First-principles data

Li4NpO5 (I4/m) by HISS => theoretical VBM–CBM gap 5.02 eV
W7Ag (Cmmm), (100) surface, 7.9 Å film by r2SCAN => surface energy σ 3.54 J/m2